First-principles data

r2SCAN gives a C substitutional on O (C_O) in ordered Hf0.5Zr0.5O2 [Pc, monoclinic] (on the O site with 2 Hf + 2 Zr neighbours at a mean 2.19 Å, net spin 0 μB at charge +4 and 1 μB at charge +3, in a metastable form at charge +4) (remark: it has rearranged away from the named sites; such energies were too low in their lab check) a vertical PL energy, conduction band electron captured by the defect at q = +4 of 1.47 eV and a vertical absorption energy for exciting an electron from the defect at charge +3 to the conduction band of 4.14 eV. HISS gives an Au substitutional on Zr (Au_Zr) in monoclinic ZrO2 [P21/c, monoclinic] (net spin 0 μB at charge -1 and 1 μB at charge -2) (remark: the host also self-traps holes; such values missed their lab check) an E_em for hole capture at q = -2 (vertical, if radiative) of 2.36 eV and an E_abs for hole photoemission to the valence band from q = -1 (vertical) of 5.37 eV. r2SCAN predicts that a vacancy of O in rhombohedral LaAlO3 [R-3c] (net spin 1 μB at charge +1 and 0 μB at charge 0) (remark: such energies were too low in their lab check) has a vertical PL energy, conduction band electron captured by the defect at q = +1 of 0.29 eV, a vertical absorption energy for exciting an electron from the defect at charge 0 to the conduction band of 2.21 eV, an E_em for hole capture at q = 0 (vertical, if radiative) of 2.18 eV and an E_abs for hole photoemission to the valence band from q = +1 (vertical) of 4.10 eV. r2SCAN predicts that a vanadium substitutional on Ga in monoclinic Ga2O3 (on the Ga site with 4 O neighbours at a mean 1.84 Å, net spin 0 μB at charge +2 and 1 μB at charge +1, in a metastable form at charge +1) (remark: the host also self-traps holes; such energies were too low in their lab check) has an E_em for hole capture at q = +1 (vertical, if radiative) of 0.35 eV and an E_abs for hole photoemission to the valence band from q = +2 (vertical) of 2.65 eV. DD-r2SCAN predicts that a Ni substitutional on B (Ni_B) in c-BN (net spin 2 μB at charge -1 and 1 μB at charge -2) (remark: such values missed their lab check) has a vertical PL energy, conduction band electron captured by the defect at q = -1 of 0.46 eV, a vertical absorption energy for exciting an electron from the defect at charge -2 to the conduction band of 1.39 eV, an E_em for hole capture at q = -2 (vertical, if radiative) of 5.28 eV and an E_abs for hole photoemission to the valence band from q = -1 (vertical) of 6.22 eV. DD-r2SCAN gives a F–Ti defect pair (F_O–Ti_Hf) in monoclinic HfO2 [P21/c, monoclinic] (on the O site with 3 Hf neighbours at a mean 2.08 Å, net spin 0 μB at charge +1 and 1 μB at charge 0, in a metastable form at charge 0) (remark: the host also self-traps holes; such values missed their lab check) an E_em for hole capture at q = 0 (vertical, if radiative) of 2.54 eV and an E_abs for hole photoemission to the valence band from q = +1 (vertical) of 4.82 eV. r2SCAN gives a Br substitutional on O (Br_O) in cubic In2O3 (net spin 1 μB at charge +2 and 0 μB at charge +1) (remark: one charge would lose its carrier to a band; such energies were too low in their lab check) a vertical PL energy, conduction band electron captured by the defect at q = +2 of 0.95 eV. HISS predicts that a Mg substitutional on Sc (Mg_Sc) in cubic Sc2O3 [Ia-3, cubic] (on the Sc site with 6 O neighbours at a mean 2.12 Å, net spin 2 μB at charge +1 and 1 μB at charge 0) (remark: the same atoms are lower as another defect; such values missed their lab check) has a vertical PL energy, conduction band electron captured by the defect at q = +1 of 4.06 eV and an E_abs for hole photoemission to the valence band from q = +1 (vertical) of 2.59 eV. HSE06 gives a C–P defect pair (C_O–P_Si) in α-quartz SiO2 [P3221, trigonal] (net spin 1 μB at charge +2 and 2 μB at charge +1, in a metastable form at charge +1) (remark: one charge is never the lowest (negative U); it has rearranged away from the named sites; a lower electronic state was found; the pair isn't bound at some charges; such energies were too low in their lab check) a vertical PL energy, conduction band electron captured by the defect at q = +2 of 1.46 eV, a vertical absorption energy for exciting an electron from the defect at charge +1 to the conduction band of 6.39 eV, an E_em for hole capture at q = +1 (vertical, if radiative) of 1.44 eV and an E_abs for hole photoemission to the valence band from q = +2 (vertical) of 6.37 eV. DD-r2SCAN predicts that Ge on Al's site in α-Al2O3 [R-3c] (net spin 0 μB at charge +1 and 1 μB at charge 0) (remark: one charge is never the lowest (negative U); such values missed their lab check) has a vertical PL energy, conduction band electron captured by the defect at q = +1 of 0.68 eV, a vertical absorption energy for exciting an electron from the defect at charge 0 to the conduction band of 5.19 eV, an E_em for hole capture at q = 0 (vertical, if radiative) of 4.96 eV and an E_abs for hole photoemission to the valence band from q = +1 (vertical) of 9.47 eV. DD-r2SCAN gives an Al–vacancy defect pair (Al_Si–V_Si) in 4H-SiC (on the hexagonal site of Si and the quasi-cubic site of Si, net spin 2 μB at charge -1 and 3 μB at charge -2) (remark: the same atoms are lower as another defect; the spin is unsure; may be a broken-symmetry spin state; the pair isn't bound at some charges; such values missed their lab check) a vertical PL energy, conduction band electron captured by the defect at q = -1 of 1.37 eV, a vertical absorption energy for exciting an electron from the defect at charge -2 to the conduction band of 1.85 eV, an E_em for hole capture at q = -2 (vertical, if radiative) of 1.65 eV and an E_abs for hole photoemission to the valence band from q = -1 (vertical) of 2.13 eV. r2SCAN gives a substitutional Rh impurity (Rh_C) in cubic diamond (C) (net spin 0 μB at charge +1 and 1 μB at charge 0) (remark: such energies were too low in their lab check) a vertical PL energy, conduction band electron captured by the defect at q = +1 of 1.63 eV, a vertical absorption energy for exciting an electron from the defect at charge 0 to the conduction band of 2.19 eV, an E_em for hole capture at q = 0 (vertical, if radiative) of 2.17 eV and an E_abs for hole photoemission to the valence band from q = +1 (vertical) of 2.73 eV.